Calculated properties

compound	space group	case	theory	remark	strain perpendicular to the slip plane at a shear strain of 10.5% [%]	strain perpendicular to the slip plane at a shear strain of 14% [%]	strain perpendicular to the slip plane at a shear strain of 17.5% [%]	strain perpendicular to the slip plane at a shear strain of 21% [%]	strain perpendicular to the slip plane at a shear strain of 24.5% [%]	strain perpendicular to the slip plane at a shear strain of 26.2% [%]
Ru (elemental ruthenium)	No. 225	under (111)[-1-12] shear, all other stress components relaxed	DFT (r2SCAN)	past the first instability in r2SCAN	0.5	1.0	1.6	2.4	3.4	3.9